Calculated properties

harmonic transition-state theory on rev-vdW-DF2 run on the reaction Rh(acac)(CO)2* → Rh(CH3C(O)CHC(CH2)O)(CO)2* + H* on Rh(211) precovered with 1.7 acac per nm², 1.78 nm² cell, acac: acetylacetonate (remark: this method missed its lab check on clean surfaces' barriers; may be too fast, as any rise to the separated fragments isn't counted) finished: log10 of the forward rate constant in s⁻¹ at 200 °C = 2.6, log10 of the forward rate constant in s⁻¹ at 300 °C = 4.1, log10 of the forward rate constant in s⁻¹ at 400 °C = 5.3
harmonic transition-state theory on rev-vdW-DF2 run on the reaction CHCH(CH)O* → CHCHO* + CH* on Ir(100) (remark: this method missed its lab check on barriers) finished: log10 of the forward rate constant in s⁻¹ at 200 °C = 8.2, log10 of the forward rate constant in s⁻¹ at 300 °C = 9.2, log10 of the forward rate constant in s⁻¹ at 400 °C = 9.9, log₁₀(k_−1/s⁻¹), reverse step, per site with θ = 1 for each reacting adsorbate, T = 300 °C = -2.8